Computed values

Compound & Space group & Case & Theory & E$_{form}$ [eV] \\
\hline
Cd2Hg4Se3Te3 & Cm & neutral Te vacancy (next to 1 Cd and 3 Hg), 36-atom cell, from the pure elements & DFT (PBEsol) & 1.55 \\